Computed values

- La2 O9 Si1 Ti2 (No. 12): DD-r2SCANH with spin-orbit coupling calculated band gap 5.0 eV
- ReMn2B (Cmcm), (131) surface: r2SCAN work function 4.4 eV